Calculated properties

At the DFT (PBEsol) level, MnAu₂Ag in I4̄m2 shows a bulk modulus of 145 GPa.

At the rVV10 level, CuV2F12 in P-1 shows a bulk modulus of 22 GPa.

According to PET-MAD-S 1.6 (machine-learned potential), PbSn5Se5S in Cm has a bulk modulus of 30 GPa.

At the BEEF-vdW level, YIr3B2 in P6/mmm shows a bulk modulus of 241 GPa.